Q: What does r2SCAN+rVV10 give for the (102) surface of Cu2GaAlS4 (I-4)?
A: The surface energy γ is 0.8 J/m2.

Q: What does DFT-LDA give for the (21-31) facet of Er3CuAl3Si2 (P-62m, #189)?
A: The surface energy γ is 1.6 J/m2.

Task: estimate the r2SCAN+rVV10 result for the (20-21) surface of Sc2GeN (P63/mmc).
Answer: surface energy γ 1.6 J/m2

Q: What does r2SCAN meta-GGA give for the (001) facet of CaYScO4 (Pnma, #62)?
A: The surface energy γ is 1.1 J/m2.

Q: What does r2SCAN+rVV10 give for the (210) facet of CdBeTe2 (Pna2_1, #33)?
A: The surface energy γ is 0.4 J/m2.

Q: What does r2SCAN meta-GGA give for the (1-11) facet of Y15Ag16InSe32 (P1, #1)?
A: The surface energy γ is 0.6 J/m2.

Task: estimate the r2SCAN+U+rVV10 result for the (0001) facet of Tl2BaO2 (R-3m, #166).
Answer: surface energy γ 0.2 J/m2

Task: estimate the r2SCAN+rVV10 result for the (110) facet of Zr24P8H (P2, #3).
Answer: surface energy γ 2.1 J/m2

Task: estimate the r2SCAN+rVV10 result for the (001) facet of MgNiIr (Imma, #74).
Answer: surface energy γ 2.1 J/m2

Q: What does r2SCAN meta-GGA give for the (001) facet of LiBaSb (Pnma, #62)?
A: The surface energy γ is 0.6 J/m2.

Q: What does r2SCAN meta-GGA give for the (20-21) surface of RuB (P-6m2)?
A: The surface energy γ is 3.1 J/m2.

Q: What does r2SCAN+rVV10 give for the (011) facet of TiAsTe (Immm, #71)?
A: The surface energy γ is 0.6 J/m2.